Computed values

Q: What does r2SCAN give for Ga2Ge2Te (I41/amd)?
A: The crystallographic density D_x is 5.30 g/cm³, the energy relative to the most stable decomposition products is 21 meV/atom, the cohesion energy is 3.32 eV atom⁻¹ and the density of states at the Fermi level is 0.00 per eV per atom.

Q: What does r2SCAN+rVV10 give for triclinic ZnGa3ON3 (P1, #1)?
A: The formation energy from the elements is -0.9 eV atom⁻¹.

Task: estimate the r2SCAN+rVV10 result for a (021) slab of monoclinic Na(H2S)(SeH) (C2/m, #12) (remark: perhaps lowered by a distortion).
Answer: surface formation energy 0.1 J m-2

Task: estimate the r2SCAN+rVV10 result for hexagonal SrAuSb (P63/mmc, #194).
Answer: formation energy from the elements -1.0 eV atom⁻¹